At the SevenNet-l3i5 (machine-learned potential) level, a neutral Pd vacancy (site 2 of 2) in CaPd6In6 (space group C2/m) (26-atom cell, from the pure elements) shows a formation energy of 1.2 eV.
At the r²SCAN level, a neutral Ga vacancy in BaGa (space group P63/mmc) (24-atom cell, Ba-rich) (remark: doubtful) shows a formation energy of -0.1 eV.
At the r²SCAN+SOC level, a neutral Ga vacancy in BaAu2AgGa (space group I-4m2) (25-atom cell, from the pure elements) (remark: doubtful: it includes the strain energy of another functional's geometry) shows a formation energy of 0.8 eV.
According to mBEEF, a neutral N-site vacancy (next to 1 Sc and 5 Y) in Y₃Sc₂GaN₆ (space group Cm, monoclinic) (36-site supercell, all Δμ = 0 relative to the elemental phases) (remark: doubtful: it includes the strain energy of another functional's geometry) has a formation energy of 4.2 eV.
At the r²SCAN+rVV10 level, a neutral C-site vacancy in TiCrC (space group R3m, rhombohedral) (36-site supercell, all Δμ = 0 relative to the elemental phases) shows a formation energy of 2.0 eV.
According to MS-PBEl, a neutral Ti-on-Zn antisite in Ti₄Zn (space group I4/mmm, tetragonal) (titanium-rich, 25 atoms/cell) (remark: doubtful: it includes the strain energy of another functional's geometry) has a formation energy of 0.8 eV.
According to r²SCAN+rVV10, a neutral Cd-site vacancy in Mg₃CdSe₄ (space group P-43m, cubic) (32-site supercell, all Δμ = 0 relative to the elemental phases) (remark: doubtful: it includes the strain energy of another functional's geometry) has a formation energy of 4.4 eV.
At the HSE level, a neutral Ca-on-Co antisite in double perovskite Ca₂CoTeO₆ (40-site supercell, all Δμ = 0 relative to the elemental phases) shows a formation energy of -2.9 eV.
According to r²SCAN+D3(BJ)-ATM, a neutral H interstitial in SrMg2Rh2 (space group I4/mmm) (25-atom cell, from the pure elements) has a formation energy of -0.6 eV.
According to r²SCAN+D3(BJ), a neutral S vacancy (site 6 of 6) in Mo3VS6Se2 (space group Cm) (24-atom cell, from the pure elements) has a formation energy of 3.1 eV.
At the rev-vdW-DF2 level, a neutral Ni-on-Pt antisite in La3Pt2NiIn3 (space group P31m) (27-atom cell, from the pure elements) (remark: doubtful: it includes the strain energy of another functional's geometry) shows a formation energy of 1.6 eV.
At the r²SCAN level, a neutral S-site vacancy (site 1 of 4) in CdZn₆S₇ (space group C2, monoclinic) (28-site supercell, all Δμ = 0 relative to the elemental phases) shows a formation energy of 3.5 eV.